{"formula": "bare α-quartz SiO2(0001), closed by siloxane bridges", "case": "gain peak (mostly the rock of CH3 bonded to N; the 2nd highest in wavenumber of 3 such) in the infrared difference spectrum (after less before, reacting groups only, field normal to the surface, 20 cm-1 line width) of the step Hf(NEtMe)4 → Hf(NEtMe)3* + NEtMe*, lateral cell size 1.4 nm²", "xc": "r²SCAN+rVV10", "remark": "such values missed their lab check in r2SCAN+rVV10; the product may have lower forms", "vibrational frequency in the harmonic approximation [1/cm]": 1125}
{"formula": "amorphous Al2O3 with 7.2 F/nm²", "case": "reaction Al(OCH3)* + F* + Si(CH3)3(OCH3)(g) → Al(OCH3)2* + SiF(CH3)3(g) at a top Al atom (originally bonded to 2 O and 2 F), lateral cell area of 1.11 nm²", "xc": "rev-vdW-DF2//r²SCAN+rVV10", "remark": "not checked against measurements; one patch of a glass that a learned potential made; the surface is metastable, as it has a lower form", "reaction energy of the ligand's uptake [eV]": -0.09}
{"formula": "BO/Mo(321) adsorption system", "xc": "rev-vdW-DF2", "remark": "this method missed its lab check", "formation energy referenced to gas-phase BH3, H2O and H2 [eV]": -3.21}
{"formula": "amorphous In-Zn oxide (In:Zn = 1:2)", "case": "H atom (neighbours Zn at 1.74 Å (which has 3 O), Zn at 1.85 Å (4 O), In at 2.04 Å (4 O); nearest O at 2.58 and 2.65 Å) at an O vacancy holding one H (charge 0; as H on metal; the missing O was bonded to 1 In and 2 Zn; nearest metals Zn at 1.8 Å, Zn at 2.0 Å, In at 2.1 Å, In at 3.2 Å and Zn at 3.3 Å)", "xc": "DFT-r2SCAN", "remark": "not checked against measurements; a learned potential made the glass; it may ionize in a larger cell; this form is never the stable one in HSE06", "isotropic hyperfine coupling a_iso(¹H) [MHz]": 16.2, "A_min(¹H) (hyperfine principal value of smallest magnitude) [MHz]": 15.1, "principal hyperfine parameter A_ii of ¹H (second largest in magnitude) [MHz]": 15.5, "principal value of A(¹H) with the largest magnitude [MHz]": 18.2}
{"formula": "InGaZnO4 (amorphous, low density, 5.24 g/cm³)", "case": "Ga atom (bonded to 4 O; 2.76 Å from the defect) at interstitial H (charge -1; as H on metal; nearest metals Ga at 1.5 Å, Ga at 2.8 Å, Zn at 3.0 Å, Ga at 3.1 Å and Zn at 3.7 Å)", "xc": "LAK on r²SCAN geometries", "remark": "such values missed their lab check; a learned potential made the glass; usually not the lowest form at this charge", "⁷¹Ga C_Q [MHz]": 14.3}
{"formula": "neutral Be atom interacting with a neutral Ar atom in vacuum", "case": "lowest state found, referenced to the free atoms", "xc": "scalar-relativistic LDA", "remark": "not checked against measurements", "pair potential V(r) at r = 3.5 Å [eV]": -0.040}
{"formula": "gas-phase protolysis Si(CH3)3(N(CH3)2) + HI → SiI(CH3)2(N(CH3)2) + CH4", "xc": "ωB97M-V//ωB97X-D3(BJ)", "enthalpy of reaction at 298 K [kJ/mol]": -107.2, "Gibbs free energy of the products relative to the reactants at 100 °C and 1 bar [kJ/mol]": -102.7, "Gibbs free energy of the products relative to the reactants at 200 °C and 1 bar [kJ/mol]": -101.2, "Gibbs free energy of the products relative to the reactants at 300 °C and 1 bar [kJ/mol]": -99.4, "Gibbs free energy of the products relative to the reactants at 400 °C and 1 bar [kJ/mol]": -97.5}
{"formula": "otherwise H-terminated Si(110)", "case": "reaction SiH2Cl* → SiH* + HCl(g) (elimination from an adsorbed fragment; the group's Cl leaves with one of its own H atoms) at two bonded surface atoms (Si-SiH2Cl and Si-H), 1.25 nm² slab cell", "xc": "ωB97M-V//r²SCAN+rVV10", "remark": "not checked against measurements", "ΔE to the non-interacting products (reaction energy) [eV]": 3.06, "reaction energy to the adsorbed products, before desorption [eV]": 2.96, "ΔE_des of the gaseous product [eV]": 0.10}
{"formula": "a free-standing (101) film of 8 cation layers cut from polar orthorhombic (Pca21) HfO2", "case": "polar axis c, 1×2 cell, with 1 × (OH⁻ added on the positive face and H⁺ added on the negative face) per 73 Å² cell", "xc": "one-shot HSE06 on r²SCAN+rVV10 orbitals and geometries", "remark": "not checked against measurements; sensitive to the arrangement of H; the k-mesh can miss a band edge", "electron affinity χ of the positively poled surface, referenced to the bulk conduction band minimum [eV]": 0.78, "electron affinity (EA) based on the bulk conduction band edge, on the face with negative polarisation charge [eV]": 1.71}
{"formula": "cubic GaSb", "sg": "F-43m", "case": "Ca substituting for Ga at the (111) coherent twin boundary, rotational twin, charge state -1", "xc": "HSE06 on r²SCAN geometries", "remark": "not checked against measurements", "dopant segregation energy at the site closest to the fault plane, taken from the side of the polar fault with the lower dopant energy, negative values meaning segregation is favored [eV]": -0.057, "minimum segregation energy over sites near the planar fault, for the side of the polar fault on which the defect has the lower energy, negative if bound to the fault [eV]": -0.075}
{"formula": "stepped (000-1) surface of 4H-SiC (bilayer step height), all other surface sites capped by H", "case": "reaction H(g) + Cl* → HCl(g) (abstraction by a radical) at a surface Si atom at a step's edge, with an H-terminated Si neighbour, 2.62 nm² supercell", "xc": "rev-vdW-DF2//r²SCAN+rVV10", "remark": "not checked against measurements", "reactant adsorption energy (negative if bound) [eV]": -0.10, "reaction energy after desorption of the gaseous product, relative to the separated reactants [eV]": 0.08, "energy of the adsorbed products relative to the separated reactants, before desorption [eV]": -0.09, "ΔE_des of the gaseous product [eV]": 0.18}
{"formula": "gas-phase dissociation HfCp2Br → HfCp2 + Br", "xc": "PBE0-D3(BJ)//ωB97X-D3(BJ)", "remark": "not checked against measurements; a ground state's spin is unsure", "bond strength (BDE, 0 K) [eV]": 4.75}